Calculated properties

DFT (r2SCAN) predicts that Hf2GaN (hafnium gallium nitride) in #194 has a plasma frequency of 4.38 eV, a root-mean-square Fermi velocity of 6.17 ×10⁵ m/s, a bulk resistivity × electron mean free path of 16.4 ×10⁻¹⁶ Ω m², a lowest Drude plasma frequency of 3.77 eV, a highest plasma frequency ωp in any direction of 4.65 eV and a resistivity–mean free path product along the best axis of 15.3 ×10⁻¹⁶ Ω m².